Simulation summary

ZrTi3S8 in R-3m (at 3 GPa) was studied in HISS, where its computed band gap equals 0.58 eV.

Within HISS, RbK2Cu3Cl6 in C2/m is found to have a computed band gap of 5.47 eV.

Within r²SCAN+D3(BJ)-ATM, BaLu2Se4 in Fd-3m is found to have a computed band gap of 2.55 eV.

Within HSE06 hybrid DFT, rock-salt ZnO in Fm-3m (+1.5% uniaxial strain along [001], other dimensions held) is found to have a computed band gap of 2.39 eV. Measurements on unstrained ZnO (wurtzite, P63mc) find a band gap of 3.37 eV.

LiAgSe in Cmme (lattice parameters set to LiAgS values) was studied in AM05, where its computed band gap equals 1.44 eV.

NaTl2AlF6 in Fm-3m was studied in HSE06 hybrid DFT, where its computed band gap equals 5.68 eV.

YAgSe2 in P3m1 was studied in CAM-B3LYP, where its computed band gap equals 5.32 eV.

ordered Ga0.2Al0.8P in I-4 was studied in TM, where its computed band gap equals 1.57 eV.

BaZrF6 in Fm-3m was studied in GW (G₀W₀@r²SCAN), where its computed band gap equals 10.68 eV.

RuPSe in P21/c (on the lattice of RuAsSe) was studied in CAM-B3LYP, where its computed band gap equals 3.40 eV.

CrCoPd2 in P4/mmm was studied in HSE06 hybrid DFT (remark: doubtful: it relaxed to a cell whose proportions differ from the given one's by over 8%), where its computed band gap equals 0.00 eV.

Li6YLuAs4 in C2/m (biaxially strained by +3% in the (100) plane) was studied in HSE06 hybrid DFT, where its computed band gap equals 0.66 eV.

Within HSE06 hybrid DFT, Zn3In2O6 in R3m is found to have a computed band gap of 2.29 eV. Measurements on Zn3In2O6 (lamellar, wurtzite-type ZnO slabs interspersed with InO3 lamella, R-3m) find a band gap of 2.6 eV.

Within HSE06 hybrid DFT, Ca3MgSe4 in Imm2 is found to have a computed band gap of 2.91 eV.

hexagonal BN was studied in rev-vdW-DF2, where its computed band gap equals 4.13 eV. In the lab, BN (P63/mmc) shows a band gap of 5.97 eV (hexagonal, single crystal).

LiNbO3-type MgSiO3 (external pressure of 6 GPa) was studied in HSE06 hybrid DFT, where its computed band gap equals 7.91 eV. Measurements on MgSiO3 (enstatite, Pbca) at ambient pressure find a band gap of 8.8 eV (300 K, normal-incidence specular reflectance).